Formula & System & Functional & Remark & Result \\
\hline
pristine ($\bar{1}$11) facet of m-ZrO$_2$ & surface Zr atom (bonded to 5 O, and to C of the adsorbate; 0.9 Å below the adsorbate-free surface's top heavy atom) beside the adsorbed product of the step ZnEt* → Zn* + Et* (earlier: ZnEt2 dissociates at its bond to Et), coverage 0.75 per nm² & PBEsol ΔSCF on r2SCAN+rVV10 geometries & its lab check passed, but had no case like this; the product may have lower forms; less sure for a transition metal in a compound & E$_B$(Zr 3d5/2) − E$_B$(substrate Zr 3d5/2) -0.07 eV \\
bare ZrN(100) & ordered monolayer of the thiol C12H26S (R-SH → RS* + ½ H2, R = dodecyl) & BEEF-vdW on rev-vdW-DF2 geometries & not checked against measurements; a small difference, which magnifies errors & ΔE$_{rxn}$ per additional molecule for a coverage change from 3.18 to 3.82 nm⁻² (exothermic if negative) -2.6 eV; ΔE$_{rxn}$ per additional molecule for a coverage change from 3.82 to 4.77 nm⁻² (exothermic if negative) -2.6 eV \\
substitutional Ti on an Ga site near the amorphous HfO$_2$/amorphous InGa$_3$Zn$_2$O$_8$ interface & 0.5 Å into the amorphous InGa3Zn2O8 from interface 2, at a site bonded to 4 O & r2SCAN & one site in one model; shallow levels aren't counted; includes a wider rearrangement of the stack & stable charge state q for any E$_F$ in the a-InGa$_3$Zn$_2$O$_8$ gap 1 e \\
gas-phase proton-transfer reaction In(CH$_3$O)F$_2$ + CH$_3$OH → In(CH$_3$O)$_2$F + HF & - & collision-limit rate theory on CCSD(T)//ωB97X-D3(BJ) & the same calculation in ωB97M-V missed its lab check on rates; no saddle was found, and the real rate may be far lower & log10 rate constant (upper bound, cm3 molecule-1 s-1, 100 °C, high-P limit) -13.4; log10 rate constant (upper bound, cm3 molecule-1 s-1, 200 °C, high-P limit) -12.8; log10 rate constant (upper bound, cm3 molecule-1 s-1, 300 °C, high-P limit) -12.4; log10 rate constant (upper bound, cm3 molecule-1 s-1, 400 °C, high-P limit) -12.2 \\